Computed values

formula & theory & remark & shortest Mo–Se interatomic distance at charge -1 [Å] & Bader charge of the Mo atom in charge state -1 [e] & shortest H–Se interatomic distance at charge -1 [Å] & elevation of the hydrogen atom above the sheet's outer plane of atoms with charge -1 [Å] & Bader charge of the H atom in charge state -1 [e] \\
\hline
molybdenum substituting for tungsten next to one hydrogen adatom in free-standing monolayer 2H-WSe$_{2}$ & DFT-HSE06 & the same atoms are lower as another defect; such sites, shapes and spins missed their lab check & 2.49 & 0.94 & 1.59 & 1.17 & -0.18 \\